rhombohedral BaO3Ti, strontium substitutional on titanium (Sr(Ti)), under the most favourable growth conditions for the dopant, Δμ_Sr = -5.06 eV and Δμ_Ti = -8.9 eV relative to the elemental phases; r²SCAN with HSE06 band edges + a polaron self-interaction correction (remark: not checked against measurements); formation energy with Fermi level at valence band top (charge -1): 4.50 eV
zinc-blende CSi, indium substitutional on carbon (In(C)), under the most favourable growth conditions for the dopant, Δμ_In = 0 eV and Δμ_C = -0.59 eV relative to the elemental phases; r²SCAN with HSE06 band edges (remark: not converged with the cell's size; not checked against measurements); formation energy with Fermi level at valence band top (charge +2): 6.18 eV; formation energy with Fermi level at valence band top (charge +1): 7.50 eV; formation energy with Fermi level at valence band top (charge 0): 9.24 eV; formation energy with Fermi level at valence band top (charge -1): 11.44 eV; formation energy with Fermi level in mid gap: 8.40 eV
N2OSi2 (Cmc21, #36), boron substitutional on nitrogen (B(N)), under the most favourable growth conditions for the dopant, Δμ_B = -0.45 eV and Δμ_N = -2.3 eV relative to the elemental phases; r²SCAN with HSE06 band edges (remark: not checked against measurements); formation energy with Fermi level at valence band top (charge +2): 2.40 eV; formation energy with Fermi level at valence band top (charge +1): 3.02 eV; formation energy with Fermi level at valence band top (charge 0): 3.68 eV; formation energy with Fermi level at valence band top (charge -1): 6.83 eV; formation energy with Fermi level at valence band top (charge -2): 12.03 eV; formation energy with Fermi level in mid gap: 3.53 eV
zinc-blende SeZn, sodium substitutional on zinc (Na(Zn)), under the most favourable growth conditions for the dopant, Δμ_Na = -1.93 eV and Δμ_Zn = -1.64 eV relative to the elemental phases; r²SCAN with HSE06 band edges (remark: not checked against measurements); formation energy with Fermi level at valence band top (charge +1): 2.08 eV; formation energy with Fermi level at valence band top (charge -1): 1.81 eV; formation energy with Fermi level in mid gap: 0.60 eV
zinc-blende AsGa (F-43m, #216), molybdenum interstitial (Mo(i)), under the most favourable growth conditions for the dopant, Δμ_Mo = -0.13 eV relative to the elemental phase; r²SCAN with HSE06 band edges (remark: a lower state may be missing; an unsure finite-size correction; not checked against measurements); formation energy with Fermi level at valence band top (charge +3): 2.87 eV
cubic diindium trioxide, Er substituting for In, on the 24d site with 6 O neighbours at a mean 2.19 Å, with chemical potentials relative to the elements of 0 eV for Er and 0 eV for In; r²SCAN with HSE06 band edges (remark: the guest's 4f shell is frozen; not checked against measurements); formation energy with Fermi level at valence band top (charge 0): -4.66 eV; formation energy with Fermi level in mid gap: -4.66 eV
zinc-blende AlSb, chlorine interstitial (Cl(i)), chemical potentials referenced to the elemental phases; HSE06 hybrid DFT (remark: a lower state may be missing; not converged with the cell's size; not checked against measurements); formation energy with Fermi level at valence band top (charge +1): 0.16 eV
rhombohedral AlF3, titanium interstitial (Ti(i)), under the most favourable growth conditions for the dopant, Δμ_Ti = -0.13 eV relative to the elemental phase; r²SCAN with HSE06 band edges (remark: a lower state may be missing; an unsure finite-size correction; not checked against measurements); formation energy with Fermi level at valence band top (charge +3): -13.40 eV; formation energy with Fermi level at valence band top (charge +2): -9.82 eV; formation energy with Fermi level at valence band top (charge -3): 37.05 eV; formation energy with Fermi level in mid gap: 0.69 eV
cubic BAs (F-43m), interstitial F, in the growth that favours it most, with chemical potentials relative to the elements of -3.92 eV for F; r²SCAN with HSE06 band edges (remark: a lower state may be missing; not checked against measurements); formation energy with Fermi level at valence band top (charge +1): 4.05 eV; formation energy with Fermi level at valence band top (charge 0): 4.85 eV; formation energy with Fermi level at valence band top (charge -1): 5.88 eV; formation energy with Fermi level in mid gap: 4.85 eV
C (Fd-3m), Sc on C's site, in the growth that favours it most, with chemical potentials relative to the elements of -1.45 eV for Sc and 0.12 eV for C; r²SCAN with HSE06 band edges (remark: not converged with the cell's size; an unsure finite-size correction; not checked against measurements); formation energy with Fermi level at valence band top (charge +2): 12.57 eV
diamond-cubic Ge (Fd-3m, #227), nitrogen interstitial (N(i)), under the most favourable growth conditions for the dopant, Δμ_N = -1.03 eV relative to the elemental phase; r²SCAN with HSE06 band edges (remark: an unsure finite-size correction; a lower state may be missing; not checked against measurements); formation energy with Fermi level at valence band top (charge -1): 4.08 eV; formation energy with Fermi level in mid gap: 3.70 eV
LiNbO3-type LiO3Ta, tungsten interstitial (W(i)), chemical potentials referenced to the elemental phases; HSE06 hybrid DFT (remark: a lower state may be missing; a hybrid suits this metal reservoir poorly; not checked against measurements); formation energy with Fermi level at valence band top (charge +1): 0.95 eV; formation energy with Fermi level at valence band top (charge 0): 5.66 eV